Calculated properties

With r²SCAN, from the optical spectrum, we obtain for Al5ScN5 (space group P3m1) a plasma frequency ωp of the free electrons of 2.02 eV.

Calculations on MgCaLi3Ge4 (space group Amm2) with r²SCAN, from the optical spectrum yield a plasma frequency ωp of the free electrons of 6.13 eV.

With r²SCAN, from the optical spectrum, we obtain for Al4CuLi4Si3 (space group P-43m) a plasma frequency ωp of the free electrons of 4.64 eV.

Calculations on Cu2CaNaO4 (space group I4/mmm) with r²SCAN, from the optical spectrum yield a plasma frequency ωp of the free electrons of 4.03 eV.

Calculations on AlFeGe (space group I4mm) with r²SCAN, from the optical spectrum yield a plasma frequency ωp of the free electrons of 3.12 eV.

With r²SCAN, from the optical spectrum, we obtain for Mg7Si2B10 (space group P-6m2) a plasma frequency ωp of the free electrons of 5.63 eV.

With r²SCAN, from the optical spectrum, we obtain for TaMgN2 (space group I41/amd) a plasma frequency ωp of the free electrons of 5.55 eV.

With r²SCAN, from the optical spectrum, we obtain for GaFeCo2 (space group Fm-3m) a plasma frequency ωp of the free electrons of 5.96 eV.

With r²SCAN, from the optical spectrum, we obtain for Pb3TlCa4 (space group I4/mmm) a plasma frequency ωp of the free electrons of 4.99 eV.

Calculations on Hf3SrS6 (space group C2/m) with r²SCAN+rVV10, from the optical spectrum yield a plasma frequency ωp of the free electrons of 3.63 eV.

Calculations on YSiF (space group P4/nmm) with r²SCAN, from the optical spectrum yield a plasma frequency ωp of the free electrons of 4.30 eV.

Calculations on Y4N3S (space group R-3m) with r²SCAN+rVV10, from the optical spectrum yield a plasma frequency ωp of the free electrons of 3.62 eV.

Calculations on Y3N2S (space group P-3m1) with r²SCAN, from the optical spectrum yield a plasma frequency ωp of the free electrons of 3.91 eV.

With PBEsol, from the optical spectrum, we obtain for Cs2LiCu5Se6 (space group P42/nnm) (wavelength: 555, thickness: 200) a plasma frequency ωp of the free electrons of 2.16 eV.

Calculations on PbBa2SbO6 (space group R-3) with r²SCAN, from the optical spectrum yield a plasma frequency ωp of the free electrons of 2.83 eV.

Calculations on cubic perovskite NiCaH3 with r²SCAN, from the optical spectrum yield a plasma frequency ωp of the free electrons of 5.34 eV.